{"compound": "Fe6GaSb3", "space_group": "P63/m", "method": "DFT-r2SCAN", "net magnetic moment μ [μ_B/atom]": 1.64}
{"compound": "BaGe5Y4", "space_group": "Cmcm, no. 63", "method": "DFT-r2SCAN", "net magnetic moment μ [μ_B/atom]": 0.00}